Computed values

According to r2SCAN, Zr on Si's site next to a vacancy of Si in α-quartz SiO2 [P3221] (in its lowest form at each charge) (remark: not checked against measurements) has a lowest principal elastic dipole moment at charge 0 (positive sign: defect expands the lattice) of -6.0 eV, a median of the three elastic dipole tensor eigenvalues for the defect with charge 0 (positive when the crystal tends to expand) of 3.8 eV and a largest eigenvalue of the defect force-dipole tensor at charge 0 (positive when the defect expands the lattice) of 4.5 eV.